Simulation summary

antiparallel bilayer in AbC BaC stacking made of CdI2-type ZnCl2 lying on HfS2, registry given bottom first, anions in caps, strained to a shared lattice constant a by optB86b-vdW (remark: not checked against measurements) -> Ev vs. top-surface vacuum level -6.362 eV, CBM vs. vacuum (top surface) -5.290 eV
polar o-HfO2 co-doped with cation-site Y (3.12%) and anion-site F (1.56%), stress-free, Hf31YO63F SQS supercell, one configuration by r2SCAN+rVV10 -> tr(ε^S)/3 (static, relative) 20.8, static relative permittivity εr along the long axis a at constant strain 18.5, static relative permittivity εr along the b axis at constant strain 22.5, static relative permittivity εr along the polar c-axis at constant strain 21.3
beta-gallium(III) oxide, Ir-on-Ga substitution, neutral defects on octahedrally coordinated Ga sites at 1×10²⁰ cm⁻³ by PBEsol (partly with r2SCAN force constants) + T-matrix and Boltzmann transport (remark: the same calculation in r2SCAN missed its lab check) -> mode-averaged phonon-defect scattering rate at ν = 1.5 THz 2.2 ns⁻¹, mode-averaged phonon-defect scattering rate at ν = 2 THz 7.5 ns⁻¹, mode-averaged phonon-defect scattering rate at ν = 3 THz 20 ns⁻¹, mode-averaged phonon-defect scattering rate at ν = 4 THz 28 ns⁻¹, mode-averaged phonon-defect scattering rate at ν = 6 THz 33 ns⁻¹
bare Al(111) substrate, ordered monolayer of the thiol C11H24S (R-SH → RS* + ½ H2, R = undecyl), 2-molecule cell, 4.15 molecules/nm² by r2SCAN+rVV10 on rev-vdW-DF2 geometries (remark: not checked against measurements) -> substrate workfunction (WF) before SAM deposition 4.15 eV
a-SrTiO3, reaction Sr-O + H2 → Sr-H + H-O of one molecule with one Sr-O bond, one reaction site selected for a low transition state, bond length 2.55 Å, 8 O on the attacked Sr, 2 Ti and 2 Sr on the leaving O, angles to that bond at O of 99°, 118° and 155° by PBE0-D3(BJ) on r2SCAN+rVV10 geometries (remark: barely checked against measurements; a learned potential made the glass; other bonds change too; probably about 0.2 eV too low, to judge by coupled cluster on molecules; the search is unsure in glasses with a metal; reducing the cations instead may be far more favourable; the attacked bond doesn't fully break) -> barrier height ΔE‡ relative to the infinitely separated molecule and glass 0.34 eV, barrier to reaction from the molecule's energetically most favourable state beside the bond 0.15 eV
Al(CH3CH(CH2)CH3)3I* → Al(CH3CH(CH2)CH3)3* + I* on the Al/Cu-terminated η2-CuAl(001) surface (axis setting b < c < a) by harmonic transition-state theory on optB88-vdW//rev-vdW-DF2 (remark: the same calculation in rev-vdW-DF2 missed its lab check on barriers; a pose with a barely broken bond is lower) -> 300 °C reverse rate constant per site at unit coverages, log10(k/s⁻¹) 8.7
amorphous indium gallium zinc oxide with an atomic ratio of In:Ga:Zn = 4:1:1, O atom (neighbours In at 2.13 Å (which has 6 O), In at 2.27 Å (6 O), In at 2.28 Å (6 O), In at 2.35 Å (6 O)), non-defective cell, melt-quench realization 5, spectrum broadened by 1 eV, photon energies calibrated using the experimental ZnO peak by LAK with a full core hole on r2SCAN geometries (remark: not checked against measurements; a learned potential made the glass) -> O K-edge absorption cross section at the 1st of 2 peaks 1.17 Mb, absolute height of the 2nd of 2 peaks in the oxygen K-edge absorption spectrum 0.62 Mb
O vacancy with added NH near the interface of SiO2 on the polar faces of 4H-SiC (model 3), 0.8 Å into the amorphous SiO2 from interface 1, the Si face (0001) of 4H-SiC against SiO2 by DFT-r2SCAN (remark: one site in one model; the passivant doesn't stay bonded at the defect; includes a wider rearrangement of the stack; its rebonding leaves an atom further out short of a bond; not checked against measurements) -> dissociation energy into the defect plus a free NH radical (positive if bound), charge +2 conserved 4.89 eV
gaseous WF2, name: tungsten difluoride by binary-encounter-Bethe (BEB) theory on G0W0 levels//ωB97X-D3(BJ) (remark: not checked against measurements; a ground state's spin is unsure) -> electron-impact total ionization cross section (TICS) at 50 eV 7.16 Å², electron-impact total ionization cross section (TICS) at 70 eV 7.68 Å², electron-impact total ionization cross section (TICS) at 100 eV 7.67 Å², electron-impact total ionization cross section (TICS) at 200 eV 6.46 Å², electron-impact total ionization cross section (TICS) at 500 eV 4.03 Å², electron-impact total ionization cross section (TICS) at 1000 eV 2.51 Å²
clean Si0.5Ge0.5(100)-p(2×2) with buckled dimers, C atom (bonded to 2 H and 2 C; one of 2 alike) of intact adsorbed Ru(EtCp)2, at a coverage of 0.82/nm² by PBEsol ΔSCF on r2SCAN+rVV10 geometries (remark: its lab check passed, but had no case like this; one random arrangement of the alloy; partly dissociated, with a bond stretched by over 18%) -> C 1s core ionization energy (relative to the vacuum level of the surface with no adsorbate, calibrated using one experimental peak) 289.99 eV
bare monoclinic ZrO2(001), etch step *OH + *OH → *O + H2O(g) (H2O forming from OH and a neighbouring OH; once the site has reacted with 2 HBr), 1.07 nm² cell by HSE06-D3(BJ)//r2SCAN+rVV10 (remark: not checked against measurements; the initial surface may have a lower form; the product is barely a minimum; the surface is metastable, as it has a lower form) -> E_rxn to the adsorbed product state 0.11 eV
thermal ALD of Mo on Mo(110) from MoCp2Cl2, then O2, then NH3, doses: 10 Pa for 2 s then 100 Pa for 10 s then 100 Pa for 10 s, with 5 s purges by a mean-field microkinetic model on optB88-vdW//rev-vdW-DF2 (worse than guessing on published processes) (remark: this model missed its lab check; the precursor already loosens a ligand as it lands; the model has no sink for the precursor's carbon, so any that stays limits growth; saturation is unsure, as dense layers rebuild the surface; no growth of Mo, with solid C favoured; that may be false, as this functional puts deposition too far uphill) -> net Mo growth per cycle at 100 °C 0.00 atoms/nm²
2-atom Ir cluster on bare C54 TiSi2, (001) face, lowest energy found, reactions with the surface allowed by RPBE (remark: the same calculation in r2SCAN+rVV10 missed its lab check; may include a change of the surface itself; it reacts with the surface, and a lower structure may well be missing; the thin slab distorts; the surface is metastable, as it has a lower form) -> binding energy per atom relative to isolated adatoms (positive = bound) -0.12 eV
hydroxylated monoclinic HfO2(-111), with 2.3 terminal OH and 2.3 bridging OH per nm², reaction O-H* + ZrI4 → O-ZrI3* + HI (first ligand exchange), 1.31 nm² supercell by r2SCAN+rVV10 -> vacuum-referenced highest occupied level of the unreacted slab -7.02 eV, slab LUMO energy relative to vacuum before the reaction step -2.18 eV
adsorbate-free Cu(110), surface Cu atom (bonded to 11 Cu, and to Si of the adsorbate; 1.1 Å below the adsorbate-free surface's top heavy atom) beside the adsorbed product of the step SiH4 → SiH3* + H*, at a coverage of 0.93/nm² by r2SCAN+rVV10 (remark: the product may have lower forms) -> shortest Cu-Cu bond distance 2.45 Å, largest bonded Cu–Cu distance 2.56 Å, Cu–Si bond length to the adsorbate 2.41 Å
reaction Pt(CH3)2(cod)(g) + 2 HCHO(g) → Pt(s) + 5 C2H2(g) + 2 CO(g) + 6 H2(g), cod: 1,5-cyclooctadiene by ωB97M-V with measured sublimation enthalpies (remark: this method missed its lab check) -> reaction enthalpy at 298 K 10.73 eV
N at the Σ13 (510) symmetric tilt grain boundary about [001] in bcc W, areal solute density 1/0.77 nm⁻² by DFT-PBEsol (remark: only its sign in r2SCAN was checked against measurements) -> Rice-Wang strengthening energy per solute atom (positive = strengthening, negative = embrittling), solute in its most stable site on either fracture surface -1.25 eV
Ge (germanium), O–Sb defect pair (O_{i}–Sb_{Ge}), at the measured lattice, charge +1, C1 symmetry, local vibrational mode: the highest of 2, an asymmetric Ge-O-Ge stretch by DFT-PBEsol -> harmonic vibrational frequency (64-site supercell, single k-point) 782 cm-1
amorphous Ga-Zn oxide (Ga:Zn = 2:1), O atom (bonded to 2 Ga and 1 Zn; 3.67 Å from the defect) at an O vacancy (charge +2; the missing O was bonded to 2 Ga and 1 Zn; nearest metals Zn at 2.2 Å, Ga at 2.9 Å, Ga at 3.4 Å, Ga at 3.4 Å and Zn at 3.4 Å) by HSE06 on r2SCAN geometries (remark: such values missed their lab check; a learned potential made the glass; includes a lasting rearrangement of the glass) -> ¹⁷O quadrupole coupling constant (C_Q) 5.44 MHz
TiAlN2 [I41/amd], Ga migration by the vacancy mechanism, an ordered alloy, on N's site, paired with a vacancy of N by PBEsol on r2SCAN geometries (remark: the same calculation in r2SCAN missed its lab check) -> activation energy of diffusion at a fixed vacancy concentration 2.61 eV
cubic Ru (ruthenium metal) [Fm-3m, cubic], tensile loading in the [210] direction, uniaxial stress state by DFT-r2SCAN (remark: this method missed its lab check; in r2SCAN an instability sets in before the peak) -> ideal strength in tension (first peak of the true stress vs. strain curve) 41.4 GPa, ideal strength normalized by Young's modulus 0.096
calcium interstitial in amorphous La2Si2O7, Fermi energy at midgap by r2SCAN+rVV10 on r2SCAN geometries (remark: not checked against measurements; a learned potential made the glass) -> most stable charge state 2 e
amorphous In-Zn mixed oxide with a molar In-to-Zn ratio of 2:1, O atom (bonded to 2 In and 2 Zn; 2.58 Å from the defect) at an O vacancy holding one H (charge -1; as H on metal; the missing O was bonded to 4 In; nearest metals In at 2.0 Å, In at 2.2 Å, In at 2.3 Å, In at 2.6 Å and Zn at 3.5 Å) by DFT-r2SCAN (remark: not checked against measurements; a learned potential made the glass; it may ionize in a larger cell; metals trap two of the electrons, and in HSE06 such forms are almost never as stable as charge +1; without the cell's charged background, about 0.2 eV higher per unit of positive charge; with the core hole its sign may differ) -> O 1s binding energy shift without final-state effects, relative to the O average in the defect-free film -0.01 eV, initial-state O 1s core-level binding energy shift relative to the same atom in the defect-free structure 0.26 eV
cleavage of SiH3Cl* into SiH3* + Cl* on a tetragonal MoSi2(112) slab terminated by Si and pre-covered by 1.8 C6H6 per nm², surface cell area 1.65 nm² by rev-vdW-DF2 (remark: not checked against measurements; an adsorbed state may be short-lived) -> ΔE of reaction with adsorbates at infinite separation -0.83 eV
amorphous In-Ga mixed oxide with a molar In-to-Ga ratio of 2:1, 13 O atoms (those within 4 Å of the defect) at an O vacancy (charge +2; the missing O was bonded to 4 In; nearest metals In at 2.2 Å, In at 2.4 Å, In at 2.6 Å, In at 2.7 Å and In at 3.5 Å) by DFT-r2SCAN (remark: not checked against measurements; a learned potential made the glass; without the cell's charged background, about 0.2 eV higher per unit of positive charge) -> average initial-state O 1s core-level binding energy shift relative to the same atoms in the defect-free structure 0.25 eV
alpha-Al2O3 [R-3c], Mn on Al's site, charge -1, spin 5/2, about C3 symmetry, nucleus: Al with 6 O at 1.81 to 1.98 Å, 3.63 Å from the atom with the most spin, mean of 3 alike by DD-PBE0 on HSE06 geometries (remark: the isotropic part lacks core polarization) -> a_iso(²⁷Al) 0.82 MHz, ²⁷Al anisotropic hyperfine constant b (A∥ = a + 2b) 0.43 MHz
Co(acac)3 adsorbed on Si-terminated CoSi2(111) precovered with 5.4 Cl per nm², 1.49 nm² cell, acac: acetylacetonate by rev-vdW-DF2 (remark: this method missed its lab check on clean surfaces) -> adsorption energy E_ads (negative = bound) -1.06 eV, adsorption energy penalty vs. the clean surface (positive = weaker binding) -0.13 eV
AlI3 adsorbed on the Al-terminated (110) face of Al3Ti after preadsorption of 3.6 CH3CH(CH3)O species per nm², surface cell area 1.4 nm² by optB88-vdW//rev-vdW-DF2 (remark: the same calculation in rev-vdW-DF2 missed its lab check on clean surfaces; the layer rearranges into a higher form than its reference, and a lower one may exist; an adsorbed state may be short-lived; it may split as it lands) -> adsorption energy E_ads (negative = bound) -1.07 eV, adsorption energy penalty vs. the clean surface (positive = weaker binding) 1.30 eV
the gas-phase protolysis VCl4 + HN(CH3)2 → V(N(CH3)2)Cl3 + HCl by ωB97X-D3(BJ) -> ΔS_rxn at 298 K and 1 bar -3.2 J/(mol K), ΔZPE_rxn -12.8 kJ/mol
TiTaN2 [I41/amd], Si on Ti's site, an ordered alloy by RPBE on r2SCAN geometries (remark: not checked against measurements) -> heat of solution of silicon (references: bulk Si and bulk Ti) 3.38 eV
interstitial H near the interface of Hf0.5Zr0.5O2/SiO2 on Si(001), 1.7 Å into the amorphous SiO2 from interface 2, the first interface of SiO2 with Hf0.5Zr0.5O2, bonded to 1 O at charge +1, bonded to 2 Hf at charge -1 by DFT-r2SCAN (remark: one site in one model; its depth differs with its charge; the same calculation in HSE06 missed its lab check) -> E(+1/-1) − EV, with EV of Si 0.19 eV
Mo(110)/m-HfO2(010)/Mo(110) stack with 5.6 extra O atoms per nm², O atom (bonded to 1 Ti at 1.92 Å, 1 Mo at 2.01 Å and 1 Hf at 2.05 Å; bonded to the added Ti; 1.9 Å into the monoclinic HfO2(010) from the electrode's outer plane) at Ti on Hf's site (3.2 Å into the monoclinic HfO2(010) from the electrode's outer plane) in a stack by r2SCAN ΔSCF (remark: atoms' shifts narrowly missed their lab check; one small model of the interface) -> EB(O 1s, with defect) − EB(O 1s, same atom without defect) -0.02 eV